B2GP-PLYP-D3(BJ)//ωB97X-D3(BJ) run on the gas-phase dissociative electron attachment e⁻ + CHCl2Br → CHCl2 + Br⁻ (remark: not checked against measurements) finished: 0 K thermochemical threshold energy = -0.80 eV
PBE0-D3(BJ)//ωB97X-D3(BJ) run on CoOF⁺ formation from gas-phase CoOF2 (e⁻ + CoOF2 → CoOF⁺ + F + 2e⁻) (remark: not checked against measurements; a ground state's spin is unsure) finished: 0 K thermochemical threshold energy = 13.90 eV
r2SCAN-D4//ωB97X-D3(BJ) run on electron-impact ion-pair formation from gas-phase RuCl2(OH) yielding RuCl2⁺ and OH⁻ (remark: not checked against measurements; a ground state's spin is unsure) finished: 0 K thermochemical threshold energy = 10.58 eV
PBE0-D3(BJ)//ωB97X-D3(BJ) run on MoF5⁺ formation from gas-phase MoF5Cl (e⁻ + MoF5Cl → MoF5⁺ + Cl + 2e⁻) (remark: not checked against measurements) finished: 0 K thermochemical threshold energy = 12.10 eV
r2SCAN-D4//ωB97X-D3(BJ) run on ionizing collision of an electron with a free TiF2Cl2 molecule producing TiFCl2 + F⁺ + 2e (remark: not checked against measurements) finished: 0 K thermochemical threshold energy = 23.35 eV
r2SCAN-D4//ωB97X-D3(BJ) run on gas-phase DEA reaction MnI3 + e⁻ → MnI2⁻ + I (remark: not checked against measurements) finished: 0 K thermochemical threshold energy = -0.48 eV
r2SCAN-D4//ωB97X-D3(BJ) run on gas-phase dissociative ionization e⁻ + CoMe(CO) → CoMe + CO⁺ + 2 e⁻ (remark: not checked against measurements; the double hybrid and the other functionals disagree) finished: 0 K thermochemical threshold energy = 15.69 eV
ωB97M-V//ωB97X-D3(BJ) run on gas-phase dissociative electron attachment e⁻ + Zr(NEtMe) → Zr + NEtMe⁻ (remark: not checked against measurements; a ground state's spin is unsure; an atom's spin-orbit lowering may be too small) finished: 0 K thermochemical threshold energy = 2.82 eV
r2SCAN-D4//ωB97X-D3(BJ) run on electron-impact ion-pair formation from gas-phase V(OH)2 yielding V(OH)⁺ and OH⁻ (remark: not checked against measurements) finished: 0 K thermochemical threshold energy = 10.38 eV
CCSD(T)//ωB97X-D3(BJ) run on GeHF2⁺ formation from gas-phase GeH2F2 (e⁻ + GeH2F2 → GeHF2⁺ + H + 2e⁻) (remark: not checked against measurements) finished: 0 K thermochemical threshold energy = 12.54 eV
PBE0-D3(BJ)//ωB97X-D3(BJ) run on SnF2⁺ formation from gas-phase SnOF2 (e⁻ + SnOF2 → SnF2⁺ + O + 2e⁻) (remark: not checked against measurements) finished: 0 K thermochemical threshold energy = 12.77 eV
B2GP-PLYP-D3(BJ)//ωB97X-D3(BJ) run on gas-phase dissociative ionization e⁻ + MoO2Cl(NEt2) → MoO2Cl + NEt2⁺ (rearranged) + 2 e⁻ (remark: not checked against measurements) finished: 0 K thermochemical threshold energy = 9.01 eV
r2SCAN-D4//ωB97X-D3(BJ) run on the gas-phase dissociative ionization e⁻ + Mo(EtCp)(CO) → Mo(EtCp) + CO⁺ + 2 e⁻ (remark: not checked against measurements) finished: 0 K thermochemical threshold energy = 16.31 eV
PBE0-D3(BJ)//ωB97X-D3(BJ) run on gas-phase dissociative electron attachment e⁻ + GeHMeCl → GeHMe⁻ + Cl (remark: not checked against measurements) finished: 0 K thermochemical threshold energy = 2.39 eV
PBE0-D3(BJ)//ωB97X-D3(BJ) run on dissociative electron ionisation of an isolated YH molecule (products: Y, H⁺, 2 e⁻) (remark: not checked against measurements; an atom's spin-orbit lowering may be too small) finished: 0 K thermochemical threshold energy = 16.27 eV
CCSD(T)//ωB97X-D3(BJ) run on gas-phase dissociative electron attachment e⁻ + AlMe(OSiMe3) → Al(OSiMe3) + CH3⁻ (remark: not checked against measurements) finished: 0 K thermochemical threshold energy = 1.28 eV
ωB97M-V//ωB97X-D3(BJ) run on gas-phase dissociative ionization e⁻ + NHSiMe3 → (CH3)3SiN + H⁺ + 2 e⁻, parent molecule: trimethylsilylaminyl radical (remark: not checked against measurements) finished: 0 K thermochemical threshold energy = 17.52 eV
ωB97M-V//ωB97X-D3(BJ) run on gas-phase dissociative electron attachment e⁻ + OiPr → Me2CO + H⁻, parent molecule: isopropoxyl radical (remark: not checked against measurements) finished: 0 K thermochemical threshold energy = -0.30 eV
CCSD(T)//ωB97X-D3(BJ) run on ionizing collision of an electron with a free MoOBr4 molecule producing MoOBr3 + Br⁺ + 2e (remark: not checked against measurements; some of this molecule's thresholds have a large triples correction) finished: 0 K thermochemical threshold energy = 13.00 eV
r2SCAN-D4//ωB97X-D3(BJ) run on ionizing collision of an electron with a free VO2F molecule producing VOF + O⁺ + 2e (remark: not checked against measurements) finished: 0 K thermochemical threshold energy = 19.82 eV
B2GP-PLYP-D3(BJ)//ωB97X-D3(BJ) run on CdBr⁺ formation from gas-phase CdBr2 (e⁻ + CdBr2 → CdBr⁺ + Br + 2e⁻) (remark: not checked against measurements) finished: 0 K thermochemical threshold energy = 11.81 eV
ωB97M-V//ωB97X-D3(BJ) run on the gas-phase dissociative electron attachment e⁻ + SnH → Sn⁻ + H (remark: not checked against measurements) finished: 0 K thermochemical threshold energy = 1.44 eV
PBE0-D3(BJ)//ωB97X-D3(BJ) run on gas-phase EI fragmentation of GeH2(GeH3) giving [GeH2]⁺ (a loose complex of fragments) + GeH3 + 2e⁻ (remark: not checked against measurements) finished: 0 K thermochemical threshold energy = 10.82 eV
r2SCAN-D4//ωB97X-D3(BJ) run on gas-phase ion-pair formation e⁻ + EtPO3H2 → PO(OH)2⁻ + C2H5⁺ + e⁻, parent molecule: ethylphosphonic acid (remark: not checked against measurements) finished: 0 K thermochemical threshold energy = 9.66 eV
ωB97M-V//ωB97X-D3(BJ) run on gas-phase dissociative electron attachment e⁻ + SnCl3(OMe) → SnCl2(OMe) + Cl⁻ (remark: not checked against measurements) finished: 0 K thermochemical threshold energy = 0.01 eV
ωB97M-V//ωB97X-D3(BJ) run on gas-phase DEA reaction RuClBr2 + e⁻ → RuBr2⁻ + Cl (remark: not checked against measurements) finished: 0 K thermochemical threshold energy = -0.51 eV
PBE0-D3(BJ)//ωB97X-D3(BJ) run on the gas-phase dissociative ionization e⁻ + GeCl2(NEtMe) → GeCl2 + NEtMe⁺ (rearranged) + 2 e⁻ (remark: not checked against measurements) finished: 0 K thermochemical threshold energy = 6.51 eV
ωB97M-V//ωB97X-D3(BJ) run on gas-phase dissociative electron attachment e⁻ + CF2=CFCH=CH2 → CH2CHCFCF + F⁻, parent molecule: 1,1,2-trifluoro-1,3-butadiene (remark: not checked against measurements) finished: 0 K thermochemical threshold energy = 2.23 eV
ωB97M-V//ωB97X-D3(BJ) run on gas-phase dipolar dissociation e⁻ + P(SiH3)3 → P(SiH3)2⁻ + SiH3⁺ + e⁻ (remark: not checked against measurements) finished: 0 K thermochemical threshold energy = 8.82 eV
CCSD(T)//ωB97X-D3(BJ) run on WF⁺ formation from gas-phase WF2 (e⁻ + WF2 → WF⁺ + F + 2e⁻) (remark: not checked against measurements; a ground state's spin is unsure) finished: 0 K thermochemical threshold energy = 14.39 eV
r2SCAN-D4//ωB97X-D3(BJ) run on F⁻ + Ti(NH2)⁺ ion-pair channel of gas-phase TiF(NH2) under electron impact (remark: not checked against measurements) finished: 0 K thermochemical threshold energy = 9.63 eV
ωB97M-V//ωB97X-D3(BJ) run on PBr⁺ formation from gas-phase PBr2 (e⁻ + PBr2 → PBr⁺ + Br + 2e⁻) (remark: not checked against measurements) finished: 0 K thermochemical threshold energy = 11.52 eV